[LDA] L10 NiCu(110) slab, t_film = 14.0 Å (remark: doubtful: it includes the strain energy of another functional's geometry): γ_surf = 2.46 J/m^2
[r2SCAN] InGaBi2 (space group R-3m), (11-20) surface, 6.4 Å film (remark: doubtful: it includes the strain energy of another functional's geometry): γ_surf = 0.40 J/m^2
[LDA] zinc-blende ZnS (space group F-43m), (110) surface, 3.9 Å film (remark: doubtful: it includes the strain energy of another functional's geometry): γ_surf = 0.51 J/m^2
[PBEsol] B20 PtAl(001) slab, t_film = 7.4 Å (remark: doubtful: it includes the strain energy of another functional's geometry): γ_surf = 1.79 J/m^2
[SevenNet-0 (machine-learned potential)] ordered InTe0.5S0.5(100) slab (space group Pmn2_1, orthorhombic), t_film = 6.3 Å: γ_surf = 0.33 J/m^2
[MACE-MPA-0 (machine-learned potential)] W2Co2BP(010) slab (space group Pmn2_1, orthorhombic), t_film = 17.5 Å: γ_surf = 2.67 J/m^2
[LDA] lead fluoride(001) slab (space group P4_12_12, tetragonal), t_film = 12.1 Å (remark: doubtful: it includes the strain energy of another functional's geometry): γ_surf = 0.44 J/m^2
[SevenNet-l3i5 (machine-learned potential)] fluorite-type Al2Cu(110) slab, t_film = 4.0 Å: γ_surf = 1.25 J/m^2